Computed values

r2SCAN+rVV10//rev-vdW-DF2 run on reaction SiCl4* → SiCl3* + Cl* on Si-terminated TaSi2(10-12) precovered with 6.5 CH3O per nm², supercell area of 1.53 nm² (remark: the same calculation in rev-vdW-DF2 missed its lab check on clean surfaces' barriers; the barrier may be too high, as the path starts above the reactants' lowest state; the surface itself rearranges; the layer rearranges into a higher form than its reference, and a lower one may exist; the barrier may be too low, as DFT didn't follow the whole path) finished: activation barrier relative to the adsorbed reactant = 1.51 eV, ETS − E(gas-phase reactant) = 1.18 eV